{"compound": "KSrBi2O6", "space_group": "I-42m, no. 121", "method": "r2SCAN", "magnetic moment per atom [μB/atom]": 0.00}
{"compound": "Fe3CoAl4", "space_group": "P4/mmm", "system": "neutral Co vacancy, Co-rich", "method": "r2SCAN", "formation enthalpy [eV]": 1.49}
{"compound": "Ag2BiO3(112) surface", "space_group": "Pnn2, no. 34", "method": "r2SCAN+rVV10", "remark": "may be polar", "E_surf [J m⁻²]": 0.86}
{"compound": "Ba2Rh2Sn", "space_group": "C2/c, no. 15", "method": "r2SCAN", "RMS Fermi velocity vF,rms [10⁵ m/s]": 3.32, "plasma frequency ωp along a [eV]": 3.04, "intraband plasma frequency for b-axis polarisation [eV]": 2.07, "c-axis plasma energy ħω_p [eV]": 2.51}
{"compound": "KAu2Sn(201) surface", "space_group": "Pnma, no. 62", "method": "r2SCAN", "E_vac − EF [eV]": 3.47}
{"compound": "Zr3TlC", "space_group": "Pm-3m", "method": "r2SCAN", "magnetic moment per atom [μB/atom]": 0.00}
{"compound": "DyAl3C3(0001) surface", "space_group": "P6_3/mmc, no. 194", "method": "r2SCAN", "remark": "may be polar", "E_surf [J m⁻²]": 1.93}
{"compound": "Ca7Sc16VSe32", "space_group": "C2/m, no. 12", "method": "HSEsol", "formation energy from the elements [eV per atom]": -2.00}
{"compound": "NiGe53", "space_group": "F-43m, no. 216", "method": "r2SCAN", "calculated band gap Eg [eV]": 0.00}
{"compound": "Mg6Se5S", "space_group": "C2/m, no. 12", "method": "evGW0 from r2SCAN", "smallest direct gap from eigenvalue self-consistent GW0 [eV]": 3.92}
{"compound": "FeCuAl(103) surface", "space_group": "P4/nmm, no. 129", "system": "slab: large", "method": "RPBE", "Ead of O using RPBE [eV]": -0.673}
{"compound": "eta-Zr4Pd2O", "method": "LDA", "μs (repulsion due to spin fluctuations)": 0.84}